Calculated properties

PbBi8Sc7Te24 (R3m) was studied in RPBE (remark: on (0001)), where its PZC (RPBE) equals 0.03 V and its double-layer capacitance (RPBE) equals 9.9 μF/cm². Within RPBE, rhombohedral PbLu6Bi9Te24 (R3m) (remark: on (0001)) is found to have a PZC (RPBE) of 0.93 V and a double-layer capacitance (RPBE) of 10.6 μF/cm². Within RPBE, delta-Pd2Al3 (remark: on (01−11)) is found to have a PZC (RPBE) of -0.61 V and a double-layer capacitance (RPBE) of 34.1 μF/cm². Within RPBE, rhombohedral AgBi2Te4 (R-3m) (remark: on (0001)) is found to have a PZC (RPBE) of 0.35 V and a double-layer capacitance (RPBE) of 13.4 μF/cm². Within RPBE, orthorhombic CuPdO2 (Pmmm) (remark: on (101)) is found to have a PZC (RPBE) of 0.42 V and a double-layer capacitance (RPBE) of 14.4 μF/cm². PbY7Bi8Te24 (R3m) was studied in RPBE (remark: on (0001)), where its PZC (RPBE) equals 0.94 V and its double-layer capacitance (RPBE) equals 9.5 μF/cm². Within RPBE, KNi10Ge5 (P4/m) (remark: on (001)) is found to have a PZC (RPBE) of -2.56 V and a double-layer capacitance (RPBE) of 13.8 μF/cm². rhombohedral Sn2SbTe (R3m) was studied in RPBE (remark: on (0001)), where its PZC (RPBE) equals 0.00 V and its double-layer capacitance (RPBE) equals 16.1 μF/cm². Within RPBE, rhombohedral LiLu2Te4 (R-3m) (remark: on (0001)) is found to have a PZC (RPBE) of 1.13 V and a double-layer capacitance (RPBE) of 12.7 μF/cm². Bi2AuTe5 (R-3m) was studied in RPBE (remark: on (0001)), where its PZC (RPBE) equals -0.23 V and its double-layer capacitance (RPBE) equals 14.3 μF/cm². Within RPBE, trigonal Pt2In3 (P-3m1) (face: (1 1 0)) (remark: on (11−20)) is found to have a PZC (RPBE) of -0.54 V and a double-layer capacitance (RPBE) of 17.4 μF/cm². rhombohedral Pt2Bi3Br2 (R-3m) was studied in RPBE (remark: on (0001)), where its PZC (RPBE) equals 1.18 V and its double-layer capacitance (RPBE) equals 10.9 μF/cm².